DFT results

When B at the Σ5 (210)[001] symmetric tilt grain boundary in fcc Rh (1.24 solute atoms per nm²) is calculated with RPBE (remark: the same calculation in r2SCAN missed its lab check), the energy change on moving the solute from its most stable bulk Rh site to the most stable segregation site (negative if bound) is -1.04 eV.